Computed values

| crystal | symmetry | method | hole eff. mass (directional harmonic avg.) [mₑ] |
|---|---|---|---|
| La4AgAuCu2Se8 | P2 | BLYP | 0.906 |
| CdZn4O5 | Cm | PBE+D4 | 0.218 |